First-principles data

gas-phase dissociative ionization e⁻ + Mo(NtBu)Cl2 → Mo(NtBu)Cl⁺ + Cl + 2 e⁻ | PBE0-D3(BJ)//ωB97X-D3(BJ) (remark: not checked against measurements) | thermodynamic energy threshold E_thr at 0 K: 11.51 eV
(001)-oriented polar orthorhombic Hf0.5Zr0.5O2 (space group Pca2_1) between short-circuited tantalum-terminated TaC(111) electrodes, 8 cation layers, ordered alloy, rock-salt TaC strained to match the film, abrupt interfaces, single domain, polarization referenced to cubic fluorite | PBEsol on r²SCAN+rVV10 geometries (remark: the same calculation in HSE06 missed its lab check) | Φ_n (P pointing away from the interface): 0.90 eV | Schottky barrier for electrons Φ_Bn (P toward the contact): 1.43 eV | hole Schottky barrier height with polarization pointing away from the interface: 3.16 eV | hole barrier height for polarization directed toward the interface: 2.64 eV
aqueous-phase Ta–O bond scission by HF + H3O⁺ in the Ta2O5 model cluster TaO(OH)2-OTaO(OH)2, 3 more waters included explicitly, 1 mol dm⁻³ etchant with its components already associated, metal first takes up the new ligand | ωB97M-V/C-PCM//B3LYP-D4 (remark: this method missed its lab check; the metal has fewer neighbors than in many solids, so may react far more easily than its film; the metal may hold too few waters; ωB97M-V's barriers on metals are below measured ones; forms with a further bridge, which can be much lower, were left out) | free energy of activation ΔG_act (25 °C, max. rise from reactants or any prior minimum): 89.6 kJ mol⁻¹ | log10(k_Eyring/s⁻¹) per bond at 25 °C with 1 mol/L pre-associated etchant: -2.9
the reaction CHCHCC* → CCHCC* + H* on Al/Co-terminated CoAl(110) | r²SCAN+rVV10//rev-vdW-DF2 (remark: not checked against measurements; the slab's lower magnetic state isn't used) | ΔE_rxn (species adsorbed separately): -0.21 eV
melt-quenched amorphous InGaZnO4 (quench rate 270 K/ps), O atom (bonded to 1 Ga and 2 Zn; to 1 In, 1 Ga and 2 Zn without the defect; 2.60 Å from the defect) at an O vacancy holding one H (charge +1; as H on metal; the missing O was bonded to 1 In, 1 Ga and 2 Zn; nearest metals Ga at 1.9 Å, Zn at 2.4 Å, Zn at 2.5 Å, In at 2.8 Å and Ga at 3.3 Å) | r2SCAN (remark: not checked against measurements; a learned potential made the glass; without the cell's charged background, about 0.2 eV higher per unit of positive charge; with the core hole its sign may differ) | initial-state O 1s binding energy relative to the average for oxygen in the defect-free film: 0.85 eV | O 1s binding energy shift in the initial-state approximation, relative to the same atom without the defect: 0.01 eV
single rhodium adatom on a suspended hexagonal SiO2 bilayer without defects, initial adsorption site, periodic layer of 84 atoms per supercell | r²SCAN+rVV10 | E_HOMO vs. vacuum level on the side with the atom: -3.98 eV | absolute LUMO level on the vacuum scale, atom side: -2.63 eV
formation of CH3* and an adsorbed iodine atom from CH3I* on silicon-terminated C49-type TiSi2(021) (Miller indices for a < c < b) | rev-vdW-DF2 (remark: not checked against measurements) | ΔE_rxn (species adsorbed separately): -2.04 eV
(110) face of bare molybdenum, ordered monolayer of the sulfonic acid C18H38O3S (R-SO3H → RSO3* + ½ H2, R = octadecyl), 2-molecule cell, 4.09 molecules/nm² | rev-vdW-DF2 (remark: not checked against measurements) | ΔE_rxn per molecule (vs uncoated surface + gas, negative if favourable): -3.90 eV | energy change per unit area on reaction of the gas with the uncoated surface (negative if energy is released): -16.0 eV/nm² | surface work function prior to functionalisation: 4.83 eV
AlMe2Cl adsorbed on hydroxylated bixbyite Y2O3(111), with 3.1 bridging OH per nm², intact molecule, surface coverage 0.52 nm^-2 | rev-vdW-DF2//r²SCAN+rVV10 (remark: not checked against measurements) | adsorption energy with respect to 1/2 (AlMe2Cl)2(g): -2.33 eV
the reaction CH3C(CH)NCCH* → CH3C(C)NCCH* + H* on Co/Si-terminated CoSi(100) | RPBE//rev-vdW-DF2 (remark: not checked against measurements) | ΔE_rxn (species adsorbed separately): 0.88 eV
3C-SiC (F-43m), V on Si's site, charge +1 | HSE06 (remark: from a small supercell, whose images affect the defect strongly) | vanadium–carbon distance for the 4 closest carbon neighbors: 1.91 Å | harmonic vanadium–carbon stretch constant for the 4 closest carbon atoms: 13.1 eV/Å²
oxidative attack of HO2⁻ on the Si–Si bond of the SiH2(OH)–SiH2SiH3 cluster model of Si in water, with 3 extra water molecules treated explicitly, 1 mol L⁻¹ etchant, oxidation via a multistep mechanism | DLPNO-CCSD(T)/CBS//B3LYP-D4 plus ωB97M-V/SMD solvation (remark: this method missed its lab check) | free energy of activation ΔG_act (25 °C, max. rise from reactants or any prior minimum): 28.0 kJ mol⁻¹ | log10 of the reaction rate per bond in 1/s from the Eyring equation at 25 °C with 1 M etchant: 7.9
sapphire (Al2O3), vacancy on the oxygen sublattice adjacent to substitutional nitrogen on the oxygen site, charge state -1 | r2SCAN | net Bader charge of one aluminum atom located 2.9 Å from the centre of the defect: 2.49 e | O Bader charge averaged over 2 atoms located 3.0 Å from the center of the defect: -1.69 e | O Bader charge averaged over 2 atoms located 3.1 Å from the center of the defect: -1.68 e | net Bader charge of one oxygen atom located 3.5 Å from the centre of the defect: -1.69 e | net Bader charge of one oxygen atom located 3.6 Å from the centre of the defect: -1.69 e | net Bader charge of one oxygen atom located 4.0 Å from the centre of the defect: -1.67 e
Co(0001) with adsorbed CF2O | detailed balance with unit sticking on rev-vdW-DF2 (remark: this method missed its lab check on binding energies) | log10 of the thermal desorption rate constant k_des in s⁻¹ at 200 °C: 11.8 | log10 of the thermal desorption rate constant k_des in s⁻¹ at 300 °C: 12.7 | log10 of the thermal desorption rate constant k_des in s⁻¹ at 400 °C: 13.2
ZnTe (F-43m, no. 216), (110) APB, laterally translated relative to the ideal structure, repeat distance of 30 Å | HSE06 on r²SCAN geometries (remark: not checked against measurements) | calculated bandgap narrowing: 1.087 eV | ΔE_v relative to the perfect crystal: 0.598 eV | conduction band offset relative to the perfect crystal (positive upward): -0.490 eV | calculated energy gap E_g of the pristine crystal (no fault): 2.238 eV
N2H4* → NH2NH* + H* on Rh(111) precovered with 6.0 Cl/nm², simulation cell of 1.01 nm² in the surface plane | rev-vdW-DF2 (remark: this method missed its lab check on clean surfaces' barriers) | E_a from the adsorbed reactant: 1.23 eV | reverse E_a relative to isolated adsorbed products: 0.96 eV | transition-state destabilisation relative to the clean surface, both energies referenced to the gas (positive = less stable): 0.18 eV
amorphous SiO2 with 4.1 OH per nm², bis(cyclopentadienyl)cobalt adsorbed, 1.45 nm² cell, gas at 10 Pa | transition-state theory on HSE06-D3(BJ)//r²SCAN+rVV10 (remark: not checked against measurements; one patch of a glass that a learned potential made; the slab has a lower form) | log10(equilibrium coverage) of the molecularly adsorbed species at 250 °C, as a fraction of sites and with reactions neglected: -4.6
PdAl (P213, no. 198), random distribution of aluminum vacancies, 12% of Al sites, equivalent to 6.2 per 100 total lattice sites | r²SCAN on PBEsol geometries | electronic density of states at the Fermi energy, N(E_F): 0.34 states/(eV atom)
m-HfO2, substitutional silicon on the hafnium site adjacent to substitutional indium on the hafnium site, charge -1, C1 symmetry, local vibrational mode: the 2nd highest of 2, mainly a stretch of O-Si | RPBE at r²SCAN's lattice (remark: its lab check passed, but had no case like this; may lie within the host's longitudinal optical band) | harmonic frequency: 837 cm⁻¹
bare W(110), N atom (in C2H6N; bonded to 2 C, and to 2 W of the surface; one of 2 alike) of reacted Sn(NMe2)4 (split into C4H12N2Sn (on W) and 2 × C2H6N (on W)), coverage 0.88 per nm² | RPBE ΔSCF on r²SCAN+rVV10 geometries (remark: not checked against measurements; other products may be lower) | vacuum-referenced N 1s binding-energy shift (using the adsorbate-free surface work function) relative to N bonded to 2 C and Sn in gaseous Sn(NMe2)4: -0.01 eV
amorphous In2O3, O atom (bonded to 4 In; 2.61 Å from the defect) at an O vacancy holding two H (charge 0; as two H on metals; the missing O was bonded to 4 In; nearest metals In at 2.0 Å, In at 2.2 Å, In at 2.3 Å, In at 2.6 Å and In at 3.7 Å) | LAK on r²SCAN geometries (remark: such values missed their lab check; a learned potential made the glass) | ¹⁷O quadrupole coupling constant (C_Q): 1.90 MHz
Al5W (P6322, no. 182), random substitution of tungsten by aluminum, 38% of W sites, equivalent to 6.2 per 100 total lattice sites | PBEsol | typical W–W nearest-neighbor distance: 4.86 Å | typical shortest W–Al distance for each W atom: 2.74 Å | typical Al–Al nearest-neighbor distance: 2.74 Å
amorphous Ga-Zn-O with Ga:Zn = 1:2, O atom (bonded to 2 Ga and 2 Zn; to 1 Ga and 2 Zn without the defect; 2.84 Å from the defect) at interstitial H (charge -1; as H on metal; nearest metals Ga at 1.5 Å, Zn at 2.2 Å, Zn at 2.3 Å, Zn at 2.9 Å and Zn at 3.4 Å) | HSE06 on r²SCAN geometries (remark: such values missed their lab check; a learned potential made the glass; usually not the lowest form at this charge) | ¹⁷O quadrupole coupling constant (C_Q): 3.13 MHz
Si (Fd-3m), Hf on Si's site at the coherent twin boundary on (111), charge 0, relative to its site in the bulk | PBEsol on rescaled r²SCAN geometries (VASP) (remark: not checked against measurements; a lower structure may be missing) | segregation energy in a hexagonally stacked layer 1.2 Å from the fault centre: -0.041 eV | site energy at 2.0 Å from the fault center (cubic stacking): -0.731 eV